Computed values

Formula  Space group  Functional  Result
CeNiIn  #189  r²SCAN  mean Bader basin volume (Ce) 21.5 Å³; mean Bader basin volume (Ni) 19.0 Å³; mean Bader basin volume (In) 23.0 Å³
zinc diselenite (ZnSe2O5)  #60  r²SCAN  elastic constant (C11) 114 GPa; elastic constant (C12) 49.2 GPa; elastic constant (C13) 52.0 GPa; elastic constant (C22) 126 GPa; elastic constant (C23) 54.4 GPa; elastic constant (C33) 85.1 GPa